According to PBEsol, CoCd2TeO6 (Fm-3m) (on the lattice of CoPb2TeO6) has a density of states within about 0.2 eV of the Fermi level of 0.641 states/eV per atom, a spin polarisation near the Fermi level of -92.12 % and a largest spin moment on one atom of 2.606 μB.
At the PBEsol level, InC (P63/mmc) shows a density of states within about 0.2 eV of the Fermi level of 0.447 states/eV per atom and a mean Fermi velocity of 6.099 10⁵ m/s.
At the PBEsol level, Y2AuO4 (I4/mmm) (remark: doubtful) shows a density of states within about 0.2 eV of the Fermi level of 0.058 states/eV per atom.
At the PBE level, Hg2Sn2STe3 (Pmmm) shows a density of states within about 0.2 eV of the Fermi level of 0.400 states/eV per atom.
At the rev-vdW-DF2 level, HfTa2ZrSi4 (Pmm2) (-1% biaxial strain parallel to (001)) shows a density of states within about 0.2 eV of the Fermi level of 0.570 states/eV per atom.
According to PBE, Cu2FeGeTe4 (I-42m) (under 4 GPa pressure) has a density of states within about 0.2 eV of the Fermi level of 0.417 states/eV per atom, a spin polarisation near the Fermi level of -27.72 % and a largest spin moment on one atom of 2.663 μB.
At the r2SCAN level, Sb2GaP2As (P3m1) shows a density of states within about 0.2 eV of the Fermi level of 0.185 states/eV per atom.
At the r2SCAN+rVV10 level, Hf2ZrSe3Te3 (P3m1) (+1% biaxial strain in the (0001) plane) shows a density of states within about 0.2 eV of the Fermi level of 0.124 states/eV per atom.